Calculated properties

Formula, Symmetry, Functional, Remark, "E_mix (ref. YAgTe2 and LaAgTe2, both P212121) [meV per atom]"
LaY3Ag4Te8, "P1, #1", optB88-vdW, doubtful: it includes the strain energy of another functional's geometry, 2.681